Compound	Symmetry	System	Theory	Result
Nb2GaC MAX phase	-	aluminum-for-gallium substitution, 1 out of 8	DFT-PBEsol	substitution energy 0.15 eV
CuAlSe2	P42/m	neutral aluminum vacancy defect, 32 atoms per supercell	DFT-r2SCAN	mean outward shift of the defect site's first shell of neighbours 0.058 Å; largest shift of a host atom 1.392 Å